First-principles data

compound  symmetry  theory  density of electronic states at ε<sub>F</sub> [per eV per atom]
CoAgZn<sub>2</sub>  #123  r²SCAN  0.27